DFT results

With PBEsol+DMFT, we obtain for hexagonal Nb3Hf3GeSi2 (P-62m) a largest persistent d-electron local moment in the paramagnet of 0.085 Bohr magnetons, a largest instantaneous d-electron local moment of 1.709 Bohr magnetons and a quasiparticle mass enhancement 1/Z of 1.061.

With HISS+SOC, we obtain for monoclinic LiSiGeAs3 (Cc) a calculated band gap of 0.75 eV.